Calculated properties

tetragonal Br1 Ra2 Sb1 (I4$_{1}$/amd) by HSEsol → calculated smallest direct band-gap energy E$_{g}$,dir 1.09 eV, density 6.06 g/cm3, decomposition energy ΔE$_{d}$ (compound minus competing phases) 12 meV/atom
orthorhombic ordered Ba$_{0.5}$Sr$_{0.5}$ZrO$_{3}$ (Cmcm) by HSE06 → calculated smallest direct band-gap energy E$_{g}$,dir 4.97 eV
hexagonal As1 Cr1 O3 (P6$_{3}$mc) by r2SCAN+U → calculated smallest direct band-gap energy E$_{g}$,dir 3.32 eV
tetragonal Lu1 O6 Pb2 Ta1 (I4) by HSE06 → calculated smallest direct band-gap energy E$_{g}$,dir 3.53 eV